Compound, Case, Functional, Remark, ΔGPC relative to isolated reactants (T = 25 °C) [kJ mol⁻¹]
aqueous cleavage of the Si-B bond of Si(OH)3-BH3⁻ (a cluster model of boron-doped silicon) by F⁻, "dissociative mechanism, 3 additional explicit waters, etchant concentration 1 mol/L", PBE0-D3(BJ)/SMD//B3LYP-D4, this method missed its lab check; continuum solvation is poor at so high a charge, -62.6